Simulation summary

formula, case, method, remark, core-level Ti 2p3/2 binding-energy shift (relative to the substrate's own line) [eV]
"hydroxylated anatase TiO2(001), with 4.7 terminal OH per nm²", "surface Ti atom (bonded to 6 O; 1.4 Å below the adsorbate-free surface's top heavy atom; one of 2 alike) beside intact adsorbed HfF4, coverage 0.78 per nm²", PBEsol ΔSCF on r²SCAN+rVV10 geometries, "its lab check passed, but had no case like this; the real surface's full reconstruction is left out; less sure for a transition metal in a compound", -0.06
pristine TiN(100), "surface Ti atom (bonded to 5 N, and to In of the adsorbate; 0.1 Å below the adsorbate-free surface's top heavy atom) beside the adsorbed product of the step InMe3 → InMe2* + Me*, surface concentration Γ = 0.86 nm⁻²", PBEsol ΔSCF on r²SCAN+rVV10 geometries, "its lab check passed, but had no case like this; the product may have lower forms", -0.05
clean (001) face of TiSi₂ in the C54 structure, "surface Ti atom (bonded to 8 Si, and to Cl of the adsorbate; 0.1 Å above the adsorbate-free surface's top heavy atom) beside reacted SiH3Cl (split into SiH3 (on Si and Ti) and Cl (on Ti)), surface concentration Γ = 0.64 nm⁻²", PBEsol ΔSCF on r²SCAN+rVV10 geometries, "its lab check passed, but had no case like this; the thin slab distorts; the surface is metastable, as it has a lower form; other products may be lower", 0.78